First-principles data

## SiSe2 in P3_121
DFT (PBE) results
E − E(P6222): -107.8 meV per atom

## CO2 in P3_121
vdW-DF-cx results
remark: doubtful: it includes the strain energy of another functional's geometry
E − E(P6222): -179.4 meV per atom

## WSi2 in P6/mmm
SevenNet-0 (machine-learned potential) results
E − E(P6222): 421.7 meV per atom

## TiO2 in P3_121
revPBE results
E − E(P6222): -0.02 meV per atom

## fluorite-type SnO2
DFT (PBE) results
remark: doubtful: it includes the strain energy of another functional's geometry
E − E(P6222): -123.6 meV per atom

## alpha-quartz GeO2 in P3_121
r2SCAN meta-GGA results
remark: doubtful: it includes the strain energy of another functional's geometry
E − E(P6222): -84.54 meV per atom

## Mg2Ni in I4/mcm
TPSS results
remark: doubtful: it includes the strain energy of another functional's geometry
E − E(P6222): 3.64 meV per atom

## fluorite-type SiO2 in Fm-3m
r2SCAN+D3(BJ) results
remark: doubtful: it includes the strain energy of another functional's geometry
E − E(P6222): 1259 meV per atom

## CdF2 in P4_2/mnm
DFT (PBEsol) results
E − E(P6222): -240.5 meV per atom

## TaSi2 in Fm-3m
r2SCAN meta-GGA results
remark: doubtful: it includes the strain energy of another functional's geometry
E − E(P6222): 931.0 meV per atom

## alpha-MoSi2 in I4/mmm
r2SCAN meta-GGA results
remark: doubtful: it includes the strain energy of another functional's geometry
E − E(P6222): -35.29 meV per atom